| compound | symmetry | method | remark | energy relative to the composition-weighted average of YbCo2 and LuCo2 in their Fd-3m forms [meV/atom] |
|---|---|---|---|---|
| Yb3LuCo8 | P-4m2, #115 | HSE06 | doubtful: it includes the strain energy of another functional's geometry | 2.264 |